| Crystal | Symmetry | Case | Functional | Result |
|---|---|---|---|---|
| Heusler MnCo2Ge | - | P = 7.5 GPa | PBEsol | lowest optical-branch frequency at the BZ center (negative for an imaginary mode) 238.1 cm^-1 |
| SrAl2C2 | P-3m1 | - | WC | lowest optical-branch frequency at the BZ center (negative for an imaginary mode) 144.3 cm^-1 |
| MgCd2Zn2Te5 | Imm2 | - | PET-OMat-S (machine-learned potential) | lowest optical-branch frequency at the BZ center (negative for an imaginary mode) 31.15 cm^-1 |
| Au2 Cl1 Cs3 | Immm | - | MACE-MPA-0+D3(BJ) (machine-learned potential) | lowest optical-branch frequency at the BZ center (negative for an imaginary mode) 20.14 cm^-1 |
| Cu1 Ga1 Te4 Zn2 | I-42m | +0.8% biaxial strain parallel to (100) | MACE-MPA-0 (machine-learned potential) | lowest optical-branch frequency at the BZ center (negative for an imaginary mode) 55.43 cm^-1 |
| Hf1 O8 Si1 Sn2 | I-4m2 | - | PBEsol | lowest optical-branch frequency at the BZ center (negative for an imaginary mode) 91.21 cm^-1; ε∞ (isotropic average) 4.498; lattice thermal conductivity (κxx + κyy + κzz)/3 at 300 K 2.568 W/mK; basal-plane (⊥ c) lattice thermal conductivity at T = 300 K 2.628 W/mK; lattice thermal conductivity κL along c at 300 K 2.448 W/mK; Tr(κL)/3 at 300 K with zero isotopic mass variance 2.574 W/mK |
| Bi1 La1 O2 S1 | P3m1 | - | r2SCAN | lowest optical-branch frequency at the BZ center (negative for an imaginary mode) 71.45 cm^-1 |
| Hg2 S1 Se1 | P3m1 | - | PET-OMat-S (machine-learned potential) | lowest optical-branch frequency at the BZ center (negative for an imaginary mode) 23.92 cm^-1 |
| B2 Ba1 Ir2 | Fddd | - | PBEsol | lowest optical-branch frequency at the BZ center (negative for an imaginary mode) 86.91 cm^-1; EPC constant λ 0.240; electronic mean free path at T = 300 K 9.828 nm |
| Ni2B | P63/mmc | - | AM05 | lowest optical-branch frequency at the BZ center (negative for an imaginary mode) 98.01 cm^-1 |
| tungsten diarsenide | P6422 | lattice fixed to that of TaAs2 | PET-OMat-S (machine-learned potential) | lowest optical-branch frequency at the BZ center (negative for an imaginary mode) -28.43 cm^-1 |
| K3 O2 Rb1 | P-4m2 | - | PBEsol | lowest optical-branch frequency at the BZ center (negative for an imaginary mode) 41.43 cm^-1; ε∞ (isotropic average) 3.312; direction-averaged n(0) 1.820 |